DFT results

rhombohedral cuprous telluride (R-3m) by rev-vdW-DF2 => average volume per atom 19.0 Å³/atom